| Crystal | Space group | Theory | Reflectance at 450 nm [%] | Reflectance at 550 nm [%] | Reflectance at 633 nm [%] | Reflectance at 650 nm [%] |
|---|---|---|---|---|---|---|
| LaCo3Cu2 | P6/mmm | r2SCAN | 57 | 59 | 57 | 56 |
| La3PSe2 | C2/m | r2SCAN+rVV10 | 24 | 14 | 7 | 7 |
| AgAl5 | Pmmm | r2SCAN | 84 | 82 | 83 | 83 |
| Hf4PtGa3 | Pmm2 | r2SCAN | 43 | 49 | 52 | 52 |